First-principles data

Crystal  Symmetry  Method  Remark  Result
Ta3Pd2  I4/mmm  DFT-r2SCAN  metallic, and in good metals electrons carry most of the heat  κ<sub>e</sub> (Wiedemann–Franz, 300 K) 37 W/m·K; Pugh's ratio B/G 3.24; longitudinal wave speed c<sub>L</sub> 4.46 km s⁻¹; transverse sound velocity 2.09 km s⁻¹; Debye velocity 2.35 km s⁻¹; θ<sub>Debye</sub> 274 K; minimum lattice thermal conductivity 0.74 W/m·K
Mg<sub>5</sub>CuZn  P4/mmm  DFT-r2SCAN  -  EFG V<sub>zz</sub> (Cu) 0.85 ×10²¹ V/m²; asymmetry parameter η of the Cu EFG tensor 0.00; magnitude of C<sub>Q</sub>(Cu) 4.53 MHz; highest-frequency Cu NQR line 2.26 MHz; EFG V<sub>zz</sub> (Zn) -0.79 ×10²¹ V/m²; asymmetry parameter η of the Zn EFG tensor 0.00
CaIn<sub>2</sub>Bi<sub>2</sub>  Cmcm  r2SCAN+rVV10  -  average Ca Bader charge 1.36 e; average In Bader charge 0.02 e; average Bi Bader charge -0.70 e
CaOs2O6  P-31m  DFT-r2SCAN  -  EFG V<sub>zz</sub> (Ca) -0.072 ×10²¹ V/m²; asymmetry parameter η of the Ca EFG tensor 0.00; magnitude of C<sub>Q</sub>(Ca) 0.071 MHz; highest-frequency Ca NQR line 0.015 MHz; EFG V<sub>zz</sub> (O) 4.52 ×10²¹ V/m²; asymmetry parameter η of the O EFG tensor 0.92